| Formula | System | Theory | Remark | Result |
|---|---|---|---|---|
| a-HfO<sub>2</sub> with 6.7 OH nm⁻² | recoil ejection of Hf(OH) from the surface, outward-normal kick to Hf(OH) (5× Hf-O surface bonds, Hf at −3.64 Å relative to the highest atom), 1.19 nm² cell area, 0 K, one trajectory, 21.96 eV recoil, fragment comprising the kicked atoms and ligands that remained bound to them, less any that dissociated | r2SCAN molecular dynamics | may be off, as the trajectory didn't conserve energy well; a learned potential made the glass | magnetic moment within the departing fragment's atomic spheres at 102.57 fs 0.00 μB; magnetic moment within the departing fragment's atomic spheres at 124.96 fs 0.00 μB; magnetic moment within the departing fragment's atomic spheres at 147.2 fs 0.00 μB; magnetic moment within the departing fragment's atomic spheres at 171.47 fs 0.00 μB; magnetic moment within the departing fragment's atomic spheres at 198.63 fs 0.00 μB; magnetic moment within the departing fragment's atomic spheres at 227.11 fs 0.00 μB |
| α-cristobalite SiO<sub>2</sub>(101) with 4.9 × 10¹⁴ Cl atoms/cm² | recoil ejection of Si from the surface, kick along the outward normal to the Si atom, which has 4 Si-O bonds to the surface and lies 3.37 Å below the highest atom, 1.63 nm² cell at 0 K, one trajectory after a recoil of 28.59 eV, the departing fragment being the kicked atoms with any ligands that hung on them, less any that have broken away | r2SCAN molecular dynamics | - | magnetic moment within the departing fragment's atomic spheres at 40.45 fs 0.03 μB; magnetic moment within the departing fragment's atomic spheres at 49.3 fs 0.00 μB; magnetic moment within the departing fragment's atomic spheres at 61.23 fs 0.00 μB; magnetic moment within the departing fragment's atomic spheres at 76.14 fs 0.00 μB; magnetic moment within the departing fragment's atomic spheres at 101 fs 0.00 μB; magnetic moment within the departing fragment's atomic spheres at 132.15 fs 0.13 μB |
| Si0.5Ge0.5(100), with OH on each dimer's Si and H on its Ge, on alternate sides of the row | recoil ejection of GeH from the surface, kick along the outward normal to the group GeH as a whole, which has 1 Ge-Ge and 2 Ge-Si bonds to the surface and whose Ge lies 2.12 Å below the highest atom, 1.22 nm² cell at 0 K, one trajectory after a recoil of 8.166 eV, the departing fragment being the kicked atoms with any ligands that hung on them, less any that have broken away | r2SCAN molecular dynamics | - | magnetic moment within the departing fragment's atomic spheres at 11.8 fs 0.00 μB; magnetic moment within the departing fragment's atomic spheres at 23.8 fs 0.00 μB; magnetic moment within the departing fragment's atomic spheres at 38.8 fs 0.00 μB; magnetic moment within the departing fragment's atomic spheres at 57.32 fs 0.00 μB; magnetic moment within the departing fragment's atomic spheres at 82.86 fs 0.58 μB; magnetic moment within the departing fragment's atomic spheres at 112.17 fs 0.68 μB |
| rearranged form of amorphous Si3N4 with NH2 and NH, then modified (added HF: 3.4 per nm²) | recoil ejection of Si from the surface, kick along the outward normal to the Si atom and not to its ligands, which has 3 Si-N and 1 Si-F bonds to the surface or its ligands and lies 2.02 Å below the highest atom, 1.16 nm² cell at 0 K, one trajectory after a recoil of 19.0 eV, the departing fragment being the kicked atoms with any ligands that hung on them, less any that have broken away | r2SCAN molecular dynamics | a learned potential made the glass | magnetic moment within the departing fragment's atomic spheres at 11.15 fs 0.18 μB; magnetic moment within the departing fragment's atomic spheres at 23.89 fs 0.48 μB; magnetic moment within the departing fragment's atomic spheres at 38 fs 0.45 μB; magnetic moment within the departing fragment's atomic spheres at 54.08 fs 0.45 μB; magnetic moment within the departing fragment's atomic spheres at 72.73 fs 0.35 μB; magnetic moment within the departing fragment's atomic spheres at 91.89 fs 0.30 μB |
| pristine Si(100) in the p(2×2) buckled-dimer reconstruction after an uptake of 8.5 Cl atoms nm⁻² | recoil ejection of Cl from the surface, kick along the outward normal to the Cl atom, which has 1 Cl-Si bond to the surface and is outermost, 1.18 nm² cell at 0 K, one trajectory after a recoil of 4.509 eV, the departing fragment being the kicked atoms with any ligands that hung on them, less any that have broken away | r2SCAN molecular dynamics | may be off, as the trajectory didn't conserve energy well | magnetic moment within the departing fragment's atomic spheres at 10.49 fs 0.00 μB; magnetic moment within the departing fragment's atomic spheres at 23.27 fs 0.00 μB; magnetic moment within the departing fragment's atomic spheres at 39.39 fs 0.00 μB; magnetic moment within the departing fragment's atomic spheres at 105.2 fs 0.06 μB; magnetic moment within the departing fragment's atomic spheres at 176.65 fs 0.05 μB; magnetic moment within the departing fragment's atomic spheres at 243.97 fs 0.10 μB |
| α-Al<sub>2</sub>O<sub>3</sub>(0001) originally bare, then O → 2 F substitution at 5.1 per nm² | recoil ejection of AlF from the surface, 7.644 eV recoil of AlF as a whole along the outward surface normal, 2 Al-O and 2 Al-F bonds to the surface, Al 1.15 Å below the highest atom, 1.37 nm² cell, 0 K, single trajectory, departing fragment = kicked atoms plus any ligands still attached, minus any atoms that broke away | r2SCAN molecular dynamics | may be off, as the trajectory didn't conserve energy well | magnetic moment within the departing fragment's atomic spheres at 9.29 fs 0.00 μB; magnetic moment within the departing fragment's atomic spheres at 21.17 fs 0.00 μB; magnetic moment within the departing fragment's atomic spheres at 35.74 fs 0.00 μB; magnetic moment within the departing fragment's atomic spheres at 63.8 fs 0.00 μB; magnetic moment within the departing fragment's atomic spheres at 102.75 fs 0.00 μB; magnetic moment within the departing fragment's atomic spheres at 141.75 fs 0.00 μB |
| pristine Ge(100) in the p(2×2) buckled-dimer reconstruction after an uptake of 0.8 O atoms nm⁻² | recoil ejection of Ge from the surface, kick along the outward normal to the Ge atom, which has 2 Ge-Ge and 1 Ge-O bonds to the surface and lies 0.07 Å below the highest atom, 1.28 nm² cell at 0 K, one trajectory after a recoil of 6.258 eV, the departing fragment being the kicked atoms with any ligands that hung on them, less any that have broken away | r2SCAN molecular dynamics | - | magnetic moment within the departing fragment's atomic spheres at 163.88 fs 0.00 μB; magnetic moment within the departing fragment's atomic spheres at 208.88 fs 0.00 μB |